Calculated properties

Q: What does ωB97M-V/SMD//B3LYP-D4 give for the first intermediate in the aqueous oxidation of the Ge-Si bond of GeH(OH)2-SiH3 (a cluster model of SiGe) by H2O2 with HCl (3 further explicit waters, etchant at 1 mol/L, its parts already together, multistep oxidation; at this point: with the bond whole)?
A: The Ge-Si Wiberg bond order (bond to the leaving group) is 0.45, the intrinsic atomic orbital charge on the central Ge is 0.67 e and the intrinsic atomic orbital charge on the leaving Si is 0.81 e.